Calculated properties

We ran r²SCAN on AgInTeSe [I212121] and found that its isotropic shear modulus μ (Hill approximation) is 13.74 GPa, its Young's modulus (Voigt–Reuss–Hill average) is 37.44 GPa, its mixing energy relative to AgInTe$_{2}$ and AgInSe$_{2}$ in the I$\bar{4}$2d structure is 11.86 meV atom⁻¹, its ν$_{H}$ is 0.362, its polycrystalline longitudinal elastic wave velocity v$_{l}$ is 3.323 km s⁻¹ and its speed of sound (shear waves, polycrystal) is 1.545 km s⁻¹.